Calculated properties

Compound	Space group	Method	Calculated bandgap [eV]
BiNbP2I2	P2/m	PBE	0.00